In-Zn-O in the amorphous phase (In:Zn at. ratio 1:5), In atom (bonded to 6 O at 2.08 to 2.52 Å), non-defective cell, melt-quench realization 5; r²SCAN with semicore states (remark: such values missed their lab check, which had only other elements; a learned potential made the glass); QCC C_Q for In-115 -198 MHz